DFT results

crystal & space group & method & surface formation energy [J m⁻²] \\
\hline
tetragonal Mg$_{6}$ZnMnO$_{8}$(001) surface & #123 & r²SCAN+U & 0.93 \\